Computed values

[SCAN] Ge2 Hf1 Ti1 (No. 38), (001) biaxial strain, ε = +3%: electronic density of states near the Fermi level (within about 0.2 eV) = 0.436 states/eV per atom